First-principles data

* trigonal PbSiGe2 (space group P3m1), uniaxial [11-20] strain of -1.5%: DFT (PBEsol) a 4.168 Å, length of lattice vector c 6.932 Å, mass per unit volume 6.121 g/cm³, average nearest-neighbor distance ⟨d_NN⟩ 2.484 Å, distance from germanium to the closest atom in its first coordination shell 2.410 Å, distance from germanium to the furthest atom in its first coordination sphere 2.720 Å
* tetragonal WSe3 (tungsten triselenide) (space group P4/ncc), biaxially strained by -3% in the (001) plane, cell otherwise fixed: HSE06 hybrid DFT (remark: doubtful: the step to a band edge, which was taken from another method's bands, may not hold here) calculated direct band gap 0.560 eV
* orthorhombic SnSiO4 (space group Cmmm), uniaxial [100] strain of -0.5%: r2SCAN meta-GGA V/N 9.8 Å³/atom
* orthorhombic Sr2ZnS3 (space group Pnma), +1.2% biaxial strain parallel to (001): PET-OMAD-S (machine-learned potential) elastic strain energy 1.971 meV/atom, mean in-plane stress (negative in compression) 1.131 GPa
* CdGeAs2 (space group Aem2): r2SCAN meta-GGA V/N 25.5 Å³/atom
* orthorhombic ZrTiH2 (space group Pmmm), +1% biaxial strain parallel to (010): PET-OMAD-S (machine-learned potential) V/N 11.4 Å³/atom
* orthorhombic Si2GeSn (space group Pmm2): WC V/N 23.9 Å³/atom
* D022 niobium trialuminide (space group I4/mmm), +1.5% biaxial strain parallel to (001): DFT (PBEsol) N(E) within ~0.2 eV of E_F 0.138 states/eV per atom, elastic strain energy 7.049 meV/atom, mean in-plane stress (negative in compression) 4.750 GPa
* CuAu-ordered Ga2PAs, uniaxial [001] strain of -0.5%: GFN1-xTB (tight binding) elastic strain energy 0.117 meV/atom, σ (uniaxial, tension positive) -0.312 GPa
* orthorhombic HfTaTi2O8 (space group Pmmm), +1% biaxial strain parallel to (001): r2SCAN meta-GGA calculated band-gap energy 0.00 eV
* trigonal FeCo4Ni3 (space group P3m1), sheared by +1.8% between the [11-20] and [1-100] axes: DFT (PBEsol) average nearest-neighbor distance ⟨d_NN⟩ 2.427 Å, distance from nickel to the closest atom in its first coordination shell 2.431 Å, distance from nickel to the furthest atom in its first coordination sphere 2.475 Å
* trigonal GaAlN2 (space group P3m1): DFT-LDA V/N 10.7 Å³/atom
* tetragonal ZnSnO2 (space group P4mm): DFT (PBEsol) (remark: doubtful) electron band mass 0.32 m_0
* HfSn2S5Se, sheet, -2.4% biaxial strain in its plane: DFT (PBE) CBM depth below vacuum 5.33 eV
* cinnabar-type mercury telluride, uniaxial [1-100] strain of -1.5%: DFT (PBEsol) a 4.466 Å, length of lattice vector c 10.22 Å, mass per unit volume 9.171 g/cm³, average nearest-neighbor distance ⟨d_NN⟩ 2.746 Å, distance from mercury to the closest atom in its first coordination shell 2.746 Å, distance from mercury to the furthest atom in its first coordination sphere 3.113 Å; vs measured: unstrained HgTe (zincblende, F-43m): density 8.07 g/cm³
* Hf3ZrN4 (space group C2/m): rev-vdW-DF2 (remark: doubtful: it includes the strain energy of another functional's geometry) formation energy -2.06 eV per atom
* rhombohedral Na7VO6 (space group R3): r2SCAN meta-GGA magnetic moment 0.00 μ_B/atom
* trigonal HgMgS2 (space group P3m1), uniaxial [0001] strain of -2%: DFT (PBE) average lateral strain 0.600 %
* BiSbTe3, nanosheet: rev-vdW-DF2 CBM depth below vacuum 4.39 eV
* monoclinic Ge11C (space group Cm): PET-OMAD-S (machine-learned potential) bulk modulus K 72 GPa
* Ag5NiSn2 (space group Pmm2), at 3 GPa: DFT-LDA a 4.560 Å, lattice parameter b 5.636 Å, length of lattice vector c 5.057 Å, mass per unit volume 10.68 g/cm³, average nearest-neighbor distance ⟨d_NN⟩ 2.749 Å, distance from tin to the closest atom in its first coordination shell 2.679 Å
* hexagonal Sr6GaN5 (space group P6_3/mcm), biaxially strained by +3% in the (0001) plane, cell otherwise fixed: DFT (PBEsol) hole effective mass (harmonic mean over directions) 2.480 m_0, elastic strain energy 18.32 meV/atom, mean in-plane stress (negative in compression) 4.588 GPa
* Sr2RuO2S2 (space group I4/mmm), -1.5% biaxial strain in the (110) plane: WC magnetic moment 0.26 μ_B/atom
* R8 silicon (space group R-3): DFT (PBEsol) total-energy difference E − E_Ia-3 -4.21 meV/atom